Computed values

AsGa, W substitutional on Ga (WGa), most stable geometry for each charge state / DD-r²SCAN / isotropic principal value of the elastic dipole (positive if it expands the crystal) (charge +1, Fermi level at the valence band top): 2.6 eV
substitutional carbon (C_O) with additional hydrogen near the a-HfO2/a-InGaZn4O7 heterointerface, 0.2 angstroms inside the HfO2 (amorphous) from interface 1 / r2SCAN (remark: one site in one model; includes a wider rearrangement of the stack; its depth differs with its charge; not checked against measurements) / binding energy (positive if bound) relative to a free H atom (charge 0 before and after): 2.02 eV
Mg on Ga's site with added H near the interface of amorphous SiO2 on amorphous InGaZnO4, 2.7 Å into the amorphous InGaZnO4 from interface 1 / r2SCAN (remark: one site in one model; this method missed its lab check) / O-H bond length (charge state 0): 0.978 Å / harmonic O-H stretch wavenumber (charge state 0): 3479 cm-1 / anharmonic O-H stretch wavenumber (charge state 0): 3227 cm-1 / harmonic O-D stretch wavenumber (charge state 0): 2533 cm-1 / anharmonic O-D stretch wavenumber (charge state 0): 2400 cm-1
reaction SiHCl3* → SiHCl2* + Cl* on Si-terminated tetragonal MoSi2(112) precovered with 1.8 C6H6 per nm², surface cell area 1.65 nm² / harmonic transition-state theory on optB88-vdW//rev-vdW-DF2 (remark: the same calculation in rev-vdW-DF2 missed its lab check on clean surfaces' barriers; a lower path may have been missed; the saddle is mainly another motion than the bond's breaking) / log10 of the forward rate constant in s⁻¹ (200 °C): 7.1 / log10 of the forward rate constant in s⁻¹ (300 °C): 8.0 / log10 of the forward rate constant in s⁻¹ (400 °C): 8.6 / log10 of the reaction probability per collision from the gas (300 °C, if the layer doesn't block it): -1.6
reaction Ru(dmbd)* → Ru(CH3C(CH)C(CH2)CH3)* + H* on Al/Ru-terminated RuAl(110), dmbd: 2,3-dimethylbutadiene / RPBE//rev-vdW-DF2 (remark: this method puts whole depositions too far uphill) / reaction energy (each species adsorbed separately): 0.40 eV
GaP, K substitutional on Ga (KGa) / DD-RSH-CAM / emission width at 300 K (hole capture at charge -2): 0.34 eV
AlCl3 on Al-terminated NiAl(100) / rev-vdW-DF2 (remark: this method missed its lab check on binding energies) / harmonic free energy of adsorption at 10 Pa (200 °C): -1.49 eV / harmonic free energy of adsorption at 10 Pa (300 °C): -1.24 eV / harmonic free energy of adsorption at 10 Pa (400 °C): -1.00 eV
pristine (10-10) face of GaN, ordered monolayer of the carboxylic acid C19H38O2 (R-COOH → RCOO* + H*, R = octadecyl, H* on a surface anion), coverage 3.04 molecules nm⁻², 1 per surface cell / optB88-vdW on rev-vdW-DF2 geometries (remark: this kind of calculation missed its lab check; such changes were mostly too negative) / change in work function on coating (the step in the vacuum level, with no band bending): -1.28 eV
an interstitial N2 molecule in amorphous Ga-Zn oxide (Ga:Zn = 2:1) / r2SCAN (remark: a learned potential made the glass; not checked against measurements; a lower hop is often missed; one hop doesn't show how mobile it is) / standard deviation over sites beside voids of the lowest single-hop barrier (charge 0, N2 moves to another place): 0.45 eV
In-Ga-Zn oxide (amorphous, 1:1:4 metal atomic ratio), O atom (bonded to 1 In, 1 Ga and 1 Zn; 2.64 Å from the defect) at an O vacancy holding two H (charge 0; as two H on metals; the missing O was bonded to 2 In and 2 Zn; nearest metals In at 2.0 Å, Zn at 2.1 Å, Zn at 2.2 Å, In at 2.9 Å and Ga at 3.1 Å) / LAK on r²SCAN geometries (remark: such values missed their lab check; a learned potential made the glass) / quadrupole coupling C_Q of ¹⁷O: 4.56 MHz
alpha-quartz GeO2 [#152], P substitutional on Ge next to an Y substitutional on Ge (PGe–YGe), charge +1, spin 1/2, about C1 symmetry, nucleus: Ge with 4 O at 1.74 Å, 4.42 Å from the atom with the most spin / HSE06 (remark: a lower, rearranged state exists; the isotropic part lacks core polarization) / principal ⁷³Ge hyperfine value (smallest in size): 0.75 MHz / principal ⁷³Ge hyperfine value (middle in size): 0.79 MHz / principal ⁷³Ge hyperfine value (largest in size): 0.81 MHz
initially bare CoSi2(111), ending in a Si-Co-Si trilayer, after adsorbing 3.6 N per nm², 1.10 nm² cell / r²SCAN+rVV10 (remark: a rebuilt layer, which a real surface needn't reach; this coverage is unstable against its neighbours, or a lower structure was missed) / number of broken back bonds in the cell: 30
O-precovered Ru(0001) (0.25 ML, hcp sites, 2×2), surface Ru atom (bonded to H and 9 Ru; 1.2 Å below the adsorbate-free surface's top heavy atom; one of 2 alike) beside intact adsorbed ZnEt2, coverage 0.57 × 10¹⁴ cm⁻² / PBEsol ΔSCF on r²SCAN+rVV10 geometries (remark: its lab check passed, but had no case like this; at best metastable, as a reacted form is lower) / core-level Ru 3d5/2 binding energy (from the Fermi level, calibrated to one measured line): 279.62 eV / core-level Ru 3d5/2 binding-energy shift (relative to the substrate's own line): -0.38 eV
third intermediate in the aqueous cleavage of the Si-P bond of SiF3-PH2 (a cluster model of phosphorus-doped silicon) by water, 3 further explicit waters, in pure water, associative path; at this point: adduct / ωB97M-V/SMD//B3LYP-D4 / Si-P Wiberg bond order (bond to the leaving group): 0.65 / intrinsic atomic orbital charge on the central Si: 1.86 e / intrinsic atomic orbital charge on the leaving P: 0.33 e / Si-O Wiberg bond order (new bond): 0.76
cubic Cu [#225], Mn-F complex formed by replacing two Cu atoms with one Mn and one F, 108-atom host supercell / r2SCAN (remark: not checked against measurements; only an order of magnitude, with no vibrational entropy) / log10 of the equilibrium pairing constant (the pairs' concentration over the product of the lone atoms', all per host atom, in dilute solution at 100 °C): 4.0 / log10 of the equilibrium pairing constant (the pairs' concentration over the product of the lone atoms', all per host atom, in dilute solution at 400 °C): 2.1
reaction Hf(N(CH3)2)CpN* → Hf(N(CH3)2)(Cp)* + N* on Hf/N-terminated HfN(100) / harmonic transition-state theory on optB88-vdW//rev-vdW-DF2 (remark: the same calculation in rev-vdW-DF2 missed its lab check on barriers) / log10 of the forward rate constant in s⁻¹ (200 °C): -14.6 / log10 of the forward rate constant in s⁻¹ (300 °C): -9.8 / log10 of the forward rate constant in s⁻¹ (400 °C): -6.4 / log10 of the backward rate constant in s⁻¹ (300 °C, per site at unit coverages): 9.2
the second transition state in the aqueous cleavage of the Si-C bond of Si(OSiH3)(OH)2-CH3 (a cluster model of a low-k organosilicate) by two HF, 3 further explicit waters, etchant at 1 mol/L, its parts already together, associative path; at this point: Si-C breaks and 2 H transfers / ωB97M-V/SMD//B3LYP-D4 / Si-C Wiberg bond order (bond to the leaving group): 0.43 / intrinsic atomic orbital charge on the central Si: 1.88 e / intrinsic atomic orbital charge on the leaving C: -0.87 e
4H-CSi [#186], B substitutional on Si next to a Mg substitutional on Si (BSi–MgSi), 4H polytype, charge 0, C1 symmetry, local vibrational mode: the 3rd highest of 3, mostly of atoms other than the defect's B, in a phonon gap / PBEsol at r²SCAN's lattice (remark: its lab check passed, but had no case like this; the ground state's spin is unsure) / harmonic wavenumber: 650 cm-1
amorphous SiO2 with 1.4 free OH per nm², top Si atom (originally bonded to 4 O) carrying 4 OiPr (the surface has 4 H on its O atoms), 1.45 nm² cell / r²SCAN+rVV10 (remark: a state may be metastable; another Si also takes a fifth neighbour, which the equation doesn't show; one patch of a glass that a learned potential made; the site is in a strained three-membered ring; the surface is metastable, as it has a lower form) / Bader charge of the Si atom: 3.32 e / total Bader charge of the ligands: -3.27 e / outward displacement of the Si atom: 2.84 Å / number of the Si atom's remaining bonds to the surface: 0
the aqueous cleavage of the Si-Si bond of SiH-Si at a corner of a ten-atom cage cut from silicon and capped with H, as on a (111) face (a cluster model of silicon) by HF2⁻ with NH4⁺, 3 further explicit waters, etchant at 1 mol/L, its parts already together, associative path / ωB97M-V/C-PCM//B3LYP-D4 (remark: this method missed its lab check; no saddle was found, so a constrained structure stands in for it) / Gibbs energy of the second transition state relative to the separated reactants (Si-Si breaks, 25 °C): 122.8 kJ/mol
hexagonal La2O3, Cu substitutional on La (CuLa), charge -1, spin 1/2, about Cs symmetry, nucleus: La with 7 O at 2.35 to 2.77 Å, 3.31 Å from the atom with the most spin, mean of 2 alike / HSE06 (remark: hardly checked against measurements for such a metal; the isotropic part lacks core polarization) / isotropic ¹³⁹La hyperfine coupling a: -4.85 MHz / axial ¹³⁹La hyperfine coupling b (A∥ = a + 2b): 0.76 MHz
Hf0.5Zr0.5O2 in the antipolar Pbca structure, dual-substituted on the cation sublattice with 6.25% Mg and 6.25% W, stress-free, Hf14Zr14Mg2W2O64 SQS supercell, one configuration / r2SCAN (remark: not checked against measurements) / energy relative to the polar Pca21 phase: -5.8 meV per formula unit
perovskite BaTiO3 with 2 substitutional Er_Ti and 1 V_O in 8 formula units, most stable configuration found, fully relaxed, P1 symmetry, pseudocubic a ≤ b ≤ c, clamped single-domain values at 0 K / r²SCAN+rVV10 with PBEsol's Born charges and ε∞ (remark: this method missed its lab check) / permittivity between fields of ±1 MV/cm (along c): 26.6 / polarization induced by 1 MV/cm (along c, in the stiffer sense): 2.21 μC/cm² / energy density stored at 1 MV/cm (along c, in the stiffer sense): 1.10 J/cm³ / polarization induced by 1 MV/cm (along c, in the softer sense): 2.32 μC/cm² / energy density stored at 1 MV/cm (along c, in the softer sense): 1.16 J/cm³
rearranged form of amorphous Al2O3 with F, then modified (O replaced by 2 F: 0.9 per nm²), recoil ejection of AlF2 from the surface, T = 0 K, supercell area 1.11 nm², one trajectory following a 15.64 eV outward normal recoil of the whole AlF2 species, with its Al atom 1.32 Å deeper than the topmost atom and 2 Al–O bonds to the surface / r²SCAN molecular dynamics (remark: a learned potential made the glass) / magnetic moment within the AlF2's atomic spheres (at 67.79 fs): 0.00 μB / magnetic moment within the AlF2's atomic spheres (at 86.89 fs): 0.00 μB / magnetic moment within the AlF2's atomic spheres (at 113.53 fs): 0.15 μB
Mo [Im-3m], adsorbed atomic Br on the (110) surface, unreconstructed, with the step along [1-11], on the vicinal (5 4 -1) surface with terraces 11.5 Å wide, one Br per 8.1 Å of step, with Br at the step, bonded to 2 Mo of the terrace and 1 Mo of the step's foot / PBEsol / height above the unrelaxed step edge: -0.15 Å / offset from the unrelaxed step edge towards the lower terrace: 3.17 Å / shortest Br-Mo distance: 2.59 Å
AlN, Sc substitutional on Al next to H at an interstitial site (Sc_Al–H_i), total magnetic moment 0 μB for q = +1 and 1 μB for q = 0, metastable configuration at q = +1 / HSE06 + one-dimensional multiphonon theory (remark: one charge is never the lowest (negative U); the carrier moves to other atoms on the way, and a lower barrier may exist; one vibration describes it poorly; other routes probably dominate; such values missed their lab check badly, and real capture can be far faster) / direct multiphonon capture cross-section at 300 K (electron capture at charge +1): 1.3e-17 cm² / direct multiphonon capture cross-section at 150 K (electron capture at charge +1): 2.5e-17 cm² / direct multiphonon capture cross-section at 450 K (electron capture at charge +1): 8.5e-18 cm² / direct multiphonon capture coefficient at 300 K (electron capture at charge +1): 2.7e-10 cm³/s / activation energy of the capture cross-section near 300 K (electron capture at charge +1): -0.03 eV
coherent, periodic multilayer of rock-salt-type MgO and ZnO with layers parallel to (001), 3/1 cation monolayers per period, no external stress, P4/mmm phase, a ≤ b in pseudocubic notation / PBEsol (remark: the same calculation in r2SCAN+rVV10 missed its lab check) / soft-mode frequency along a: 334 cm-1 / soft-mode frequency along b: 334 cm-1 / soft-mode frequency along c: 228 cm-1 / soft-mode share of the ionic permittivity along a: 0.62 / soft-mode share of the ionic permittivity along b: 0.62 / soft-mode share of the ionic permittivity along c: 0.22
a-Ga-Zn-O (cation ratio Ga:Zn = 1:5), O atom (bonded to 4 Zn; 2.96 Å from the defect) at an O vacancy holding one H (charge +1; as H on metal; the missing O was bonded to 1 Ga and 2 Zn; nearest metals Zn at 1.7 Å, Zn at 1.9 Å, Ga at 2.4 Å, Zn at 2.8 Å and Zn at 2.8 Å) / LAK on r²SCAN geometries (remark: such values missed their lab check; a learned potential made the glass) / quadrupole coupling C_Q of ¹⁷O: 2.28 MHz
the aqueous equilibrium [Cd(C6H4O2)(H2O)3] + C6H4O2²⁻ ⇌ [Cd(C6H4O2)2(H2O)2]²⁻ + H2O, ligand, in any protonation state: catecholate / LC-ωPBE-D3(BJ)/SMD//B3LYP-D4 with no outer waters (remark: the same calculation in ωB97M-V/SMD missed its lab check; the method's mean absolute error on like measurements is 10.4 log units) / log10 of the binding constant at 25 °C: 13.7
CoF2 surface with (110) orientation, reaction Co* + F* + SiCl4(g) → CoCl* + SiFCl3(g) at a top Co atom (originally bonded to 5 F), 1.25 nm² surface cell / r²SCAN+rVV10 (remark: not checked against measurements) / reaction energy of the ligand's uptake: -1.00 eV
wurtzite AlN with Zn on 25% of the cation sites and Mo on 8.33% of the cation sites, stress-free, one quasi-random Al32Zn12Mo4N48 cell / HSE06 on r²SCAN+rVV10 geometries (remark: this method missed its lab check; an electronic state is unsure; a structure has almost no gap, so the k-mesh may be too coarse) / theoretical band gap (counting any defect levels): 0.63 eV
copper substituted for silicon at the (111) twin boundary in MnP-structured NiSi, one impurity atom per 1.14 nm² / PBEsol (remark: not checked against measurements; the cut leaves faces that lie above the crystal's plain ones) / Rice-Wang change in the work of separation per solute atom (negative if embrittling) (solute left where the cleavage finds it): -0.07 eV